| Formula | Space group | Case | Method | Remark | WF [eV] |
|---|---|---|---|---|---|
| TiFeP | P-62m | (10-10) surface, 10.2 Å film | r2SCAN | doubtful | 3.6 |
| SrPt2CuGa | I-4m2 | (100) surface, 8.3 Å film | r²SCAN+SOC | - | 3.6 |
| NiPt6Co2 (010) surface | No. 69 | 16.8 Å slab | r2SCAN | - | 5.4 |
| Sc2PdCu2 | - | (110) film, about 12 Å thick (on the ordered crystal's own axes), with Ag for the outermost Cu | HSE06 | - | 4.0 |